Simulation summary

Calculations on Ba2HIO6 (Cm, No. 8) with r²SCAN yield a volume per atom of 15 A^3/atom.
With r²SCAN, we obtain for OScY2Zn (P4/mmm, No. 123) a Drude plasma frequency of 3.05 eV, a square root of the mean-square Fermi velocity of 3.94 ×10⁵ m/s, an interconnect figure of merit ρλ of 21.1 ×10⁻¹⁶ Ω m², a ħω_p,min of 2.95 eV, a maximum plasma frequency of 3.11 eV and a ρλ product along the best axis of 20.7 ×10⁻¹⁶ Ω m².
Calculations on KHfH2Cl8 (P-1) with r2SCAN+rVV10 yield a hole eff. mass (5° from bc-plane normal) of 5.0 m_0, an effective hole mass along a direction tilted 9° from the c axis of 15 m_0 and an effective hole mass at 9 degrees from the direction perpendicular to the a–c plane of 35 m_0.
With r²SCAN, we obtain for EuSn2Zn2 (P21/m, No. 11) a largest local spin moment inside an integration sphere of 6.92 μ_B.
Calculations on Ta5VMo6 (Immm) with r²SCAN yield an elastic constant C11 of 334 GPa, an elastic constant C12 of 163 GPa, an elastic constant C13 of 217 GPa, an elastic constant C22 of 391 GPa, an elastic constant C23 of 163 GPa and an elastic constant C33 of 337 GPa.
Calculations on Ba2CaCu3F14 (C2/c) with r²SCAN yield a 5p orbital population per Ba atom (occupied states) of 6.0, a Ba 5p-band center vs. VBM (occupied states) of -10.42 eV, a 3d orbital population per Cu atom (occupied states) of 8.8, a Cu 3d-band center vs. VBM (occupied states) of -3.70 eV, a 2p orbital population per F atom (occupied states) of 5.7 and a F 2p-band center vs. VBM (occupied states) of -3.52 eV.
With r2SCAN+rVV10, we obtain for Be(BH4)2 (C2/c) a 2p orbital population per B atom (occupied states) of 2.6, a B 2p-band center vs. VBM (occupied states) of -1.54 eV, a 1s orbital population per H atom (occupied states) of 0.9 and a H 1s-band center vs. VBM (occupied states) of -2.80 eV.
With r²SCAN, we obtain for MnS14Si2Y6 (P3, No. 143) an electron density-of-states effective mass of 1.5 m_0, a 300 K effective density of conduction-band states NC of 4.6e+19 cm^-3, an energy separation to the next conduction band of the same spin of 0.08 eV, a hole effective mass mp* of 6.0 m_0, a DOS effective mass m*_DOS (holes) of 6.4 m_0 and an effective density of states in the valence band at 300 K of 4.1e+20 cm^-3.
Calculations on Al2PtZr6 (P-62m, No. 189) with r²SCAN yield a Vzz at the Al nucleus of 3.30 ×10²¹ V/m², an asymmetry parameter of the electric field gradient at Al of 0.00, a modulus of the aluminum nuclear quadrupole coupling e²Qq/h of 11.7 MHz and a position of the highest-frequency peak in the aluminum NQR spectrum of 3.51 MHz.
With r²SCAN, we obtain for Y2Pt4GeSi3 (P-4m2) a 4p orbital population per Ge atom (occupied states) of 2.9, a Ge 4p-band center vs. EF (occupied states) of -4.49 eV, a 3p orbital population per Si atom (occupied states) of 2.9 and a Si 3p-band center vs. EF (occupied states) of -4.35 eV.
Calculations on Au9Ga2Sr3 (Immm, No. 71) with r²SCAN yield a Re(ε) at 633 nm of -9.5 and an imaginary relative permittivity (2nk) at 633 nm of 15.
With r²SCAN, we obtain for AuBa2In7 (P-4m2, No. 115) an average Bader volume per Ba atom of 29.6 Å^3, an average Bader volume per Au atom of 30.7 Å^3 and an average Bader volume per In atom of 28.8 Å^3.
With r²SCAN, we obtain for La2PtCu3Al4 (P-4m2) an imaginary dielectric function ε2 (interband only) at 3 eV of 7.6 and an imaginary dielectric function ε2 (interband only) at 5 eV of 8.6.
With r²SCAN, we obtain for GePd2SiSr (I4mm, No. 107) a 3p orbital population per Si atom (occupied states) of 3.0 and a Si 3p-band center vs. EF (occupied states) of -3.22 eV.
Calculations on Bi3O7Ta (P-1, No. 2) with r2SCAN shifted to the HSE06 gap yield a 589 nm refractive index for polarization 28° off the c-axis of 2.41, a refractive index for 589 nm light polarised at an angle of 29° to the a-axis of 2.44 and a RI at 589 nm (⊥ ac plane) of 2.45.
Calculations on Y2Cu2SnGe (P3m1) with HSE yield a computed band gap of 0.0 eV.
Calculations on Cu2Ge4Pd2Sr3 (Immm, No. 71) with r²SCAN yield a Drude plasma frequency of 3.64 eV, a square root of the mean-square Fermi velocity of 4.65 ×10⁵ m/s, an interconnect figure of merit ρλ of 18.5 ×10⁻¹⁶ Ω m², a ħω_p,min of 1.86 eV, a maximum plasma frequency of 4.41 eV and a ρλ product along the best axis of 13.0 ×10⁻¹⁶ Ω m².
With HSE, we obtain for BaK2O4Zn2 (C2/m, No. 12) a computed Eg^dir of 3.50 eV and a computed Eg (with SOC) of 3.35 eV.
Calculations on HfMnAl (Amm2) with r²SCAN yield a N(EF) of 0.61 per eV per atom.
Calculations on Ag2Cu2O3 (I41/amd) with r²SCAN yield a separation of the two highest valence bands in the VBM spin channel of 0.00 eV.
With r2SCAN+rVV10, we obtain for C11H7ClFN3O (Cc, No. 9) a formation energy of -0.2 eV/atom.
With r²SCAN, we obtain for Pd8Sc2Te (P4/mmm, No. 123) an elastic constant C11 of 205 GPa, an elastic constant C12 of 111 GPa, an elastic constant C13 of 123 GPa, an elastic constant C33 of 195 GPa, an elastic constant C44 of 75.0 GPa and an elastic constant C66 of 70.3 GPa.
Calculations on AsBa5Ge2 (I4/mcm, No. 140) with r²SCAN yield a bulk-to-shear modulus ratio of 1.70, a P-wave velocity VP of 3.17 km/s, a transverse speed of sound of 1.82 km/s, an average elastic wave velocity vm of 2.02 km/s, a Debye temperature (ΘD) of 180 K and a minimum lattice thermal conductivity κ_min of 0.34 W m⁻¹ K⁻¹.
With r2SCAN+rVV10, we obtain for Ag2CdCl6Cs2 (R-3m, No. 166) a Vzz at the Cs nucleus of 1.12 ×10²¹ V/m², an asymmetry parameter of the electric field gradient at Cs of 0.00, a modulus of the cesium nuclear quadrupole coupling e²Qq/h of 0.093 MHz, a position of the highest-frequency peak in the cesium NQR spectrum of 0.020 MHz, a Vzz at the Ag nucleus of 19.1 ×10²¹ V/m² and an asymmetry parameter of the electric field gradient at Ag of 0.00.